PBEsol (partly with r²SCAN force constants) + T-matrix and Boltzmann transport run on alpha-Ga2O3, Al at an interstitial site (Al_i), charge state +3, free-carrier scattering neglected, defect concentration 1 × 10²⁰ cm⁻³, directionally averaged (remark: the same calculation in r2SCAN missed its lab check on dopants that give free carriers; the defect's scattering is probably a little low) finished: decrease in the lattice contribution to the thermal conductivity at 300 K = 26 %, added lattice thermal resistivity Δ(1/κ_L) at 300 K = 23 m K/kW
HSE06 (partly with r²SCAN force constants) + T-matrix and Boltzmann transport run on sphalerite ZnTe, substitutional P on the Zn site (P_Zn), +1 charge state, 1 × 10²⁰ defects per cm³, excluding phonon scattering by free carriers (remark: the same calculation in r2SCAN missed its lab check on dopants that give free carriers; the defect's scattering is probably a little low; from a small supercell, whose images affect the defect strongly) finished: decrease in the lattice contribution to the thermal conductivity at 300 K = 65 %, added lattice thermal resistivity Δ(1/κ_L) at 300 K = 110 m K/kW